First-principles data

We ran r2SCAN+rVV10 on the etch step (*O)2SiCl2 + HCl(g) → (*O)SiCl3 + *OH (HCl breaking the Si-O back bond; once the site has reacted with 1 HCl) on α-cristobalite SiO2(101) with 4.9 Cl per nm² (1.63 nm² cell) (remark: charges from the smooth valence density) and found that its total Bader charge of the atoms that came from the gas (at the transition state) is -0.02 e and its total Bader charge of the atoms that came from the gas (with the products adsorbed) is -0.04 e.